Computed values

* ST12 silicon: HSE06@PBE calculated energy band gap 1.73 eV [expt.: Si (phase not stated): band gap = 1.1 eV (indirect, bulk)]
* ScHF (F$\bar{4}$3m): PBE calculated energy band gap 0.00 eV
* ordered Hf$_{0.5}$Zr$_{0.5}$O$_{2}$ (Pc), -1.5% biaxial strain in the (001) plane: HSE06 calculated energy band gap 5.76 eV
* B2 CoFe (Pm$\bar{3}$m), -2% biaxial strain in the (001) plane: PBEsol calculated energy band gap 0.00 eV [expt.: unstrained CoFe (phase not stated): band gap = 0 eV (metallic, no gap)]
* ordered Mg$_{0.75}$Zn$_{0.25}$O (Pm$\bar{3}$m), at 15 GPa: GW (G0W0 from PBE) calculated energy band gap 5.08 eV
* TiTaNbC$_{3}$ (P3m1), +0.75% biaxial strain in the (10-10) plane: optB86b-vdW calculated energy band gap 0.00 eV
* Zn2SnGeO6 (R3): HSE06 calculated energy band gap 2.87 eV
* ScTaCl$_{8}$ (P2): LDA calculated energy band gap 1.95 eV